Calculated properties

trigonal GaAl2N3 (P3m1) (-3% biaxial strain in the (0001) plane, other dimensions held) was studied in PET-OMAD-S+D3(BJ) (machine-learned potential), where its energy relative to the unstrained structure equals 31.88 meV/atom and its avg. in-plane stress (+ = tension) equals -17.11 GPa. Within PET-MAD-S 1.6+D3(BJ) (machine-learned potential), aluminum nitride (-0.75% biaxial strain in the (0001) plane) is found to have an energy relative to the unstrained structure of 1.667 meV/atom and an avg. in-plane stress (+ = tension) of -3.516 GPa. Within PET-OMAD-S (machine-learned potential), tetragonal lanthanum aluminum germanide (I41md) (+1.2% biaxial strain in the (001) plane) is found to have an energy relative to the unstrained structure of 2.391 meV/atom and an avg. in-plane stress (+ = tension) of 1.339 GPa. rutile germania (P42/mnm) (+0.75% biaxial strain in the (001) plane) was studied in rigid-ion Morse (force field), where its energy relative to the unstrained structure equals 1.606 meV/atom and its avg. in-plane stress (+ = tension) equals 3.584 GPa. cristobalite-type boron phosphate (I-4) (+1.5% biaxial strain in the (001) plane, other dimensions held) was studied in PBEsol, where its energy relative to the unstrained structure equals 1.338 meV/atom and its avg. in-plane stress (+ = tension) equals 1.536 GPa. antifluorite magnesium silicide (+3% uniaxial strain along [001], other dimensions held) was studied in PBEsol, where its energy relative to the unstrained structure equals 6.793 meV/atom and its uniaxial normal stress (compression negative) equals 3.371 GPa. hexagonal SiGe (P-6m2) (+3.6% biaxial strain in the (0001) plane, other dimensions held) was studied in Tersoff (force field), where its energy relative to the unstrained structure equals 34.61 meV/atom and its avg. in-plane stress (+ = tension) equals 6.690 GPa. quicklime (+1.5% uniaxial strain along [001]) was studied in rigid-ion Morse (force field), where its energy relative to the unstrained structure equals 2.267 meV/atom and its uniaxial normal stress (compression negative) equals 3.443 GPa. Within PET-OMat-S (machine-learned potential), Pd (Fm-3m) (-1% biaxial strain in the (001) plane) is found to have an energy relative to the unstrained structure of 0.824 meV/atom and an avg. in-plane stress (+ = tension) of -0.876 GPa. cubic sodium hexafluoroantimonate(V) (Fm-3m) (+3% uniaxial strain along [111], other dimensions held) was studied in r²SCAN, where its energy relative to the unstrained structure equals 0.651 meV/atom and its uniaxial normal stress (compression negative) equals 0.939 GPa. zinc(II) selenide (+2% uniaxial strain along [001], other dimensions held) was studied in Stillinger-Weber (force field), where its energy relative to the unstrained structure equals 2.650 meV/atom and its uniaxial normal stress (compression negative) equals 1.877 GPa. Within PET-OMAD-S+D3(BJ) (machine-learned potential), orthorhombic LiC (Immm) (+1.6% biaxial strain in the (001) plane) is found to have an energy relative to the unstrained structure of 2.258 meV/atom and an avg. in-plane stress (+ = tension) of 2.064 GPa.